When Al2PAs (space group R3m) is calculated with PBEsol (remark: without LO-TO splitting), the top optical phonon is 439 cm⁻¹.
When WO2 (space group P63/mmc) is calculated with PBE+D3(BJ) (remark: without LO-TO splitting), the top optical phonon is 712 cm⁻¹.
When Au3PdCu4Sn4 (space group Amm2) is calculated with SevenNet-l3i5 (machine-learned potential) (remark: without LO-TO splitting), the top optical phonon is 188 cm⁻¹.
When HfZrNb2O8 (space group C222) is calculated with MACE-MPA-0 (machine-learned potential) (remark: without LO-TO splitting), the top optical phonon is 618 cm⁻¹.
When Cd2HgTe3 (space group I-4m2) (-0.8% equibiaxial strain in (001)) is calculated with PBEsol (remark: without LO-TO splitting), the top optical phonon is 150 cm⁻¹.
When CdHgMg2Se4 (space group Pmm2) (+4.5% shear strain between [010] and [100]) is calculated with PBE (remark: without LO-TO splitting), the top optical phonon is 269 cm⁻¹.
We ran r2SCAN on CaMg2Bi2 (space group P-3m1) (+1.5% uniaxial strain along [0001]) (remark: without LO-TO splitting) and found that its top optical phonon is 238 cm⁻¹.
When Cu2InAlO4 (space group P-3m1) (+1% equibiaxial strain in (10-10)) is calculated with PET-OMAD-S+D3(BJ) (machine-learned potential) (remark: without LO-TO splitting), the top optical phonon is 738 cm⁻¹.
We ran SevenNet-0 (machine-learned potential) on a sheet of GeO (remark: without LO-TO splitting) and found that its top optical phonon is 441 cm⁻¹.
We ran PET-MAD-S 1.6 (machine-learned potential) on WS3 (space group P4/nmm) (remark: without LO-TO splitting) and found that its top optical phonon is 539 cm⁻¹.
We ran MACE-MPA-0 (machine-learned potential) on SnSi2Ge3 (space group Imm2) (remark: without LO-TO splitting) and found that its top optical phonon is 297 cm⁻¹.
We ran EAM (force field) on TaWAl6 (space group P4/mmm) (remark: without LO-TO splitting) and found that its top optical phonon is 288 cm⁻¹.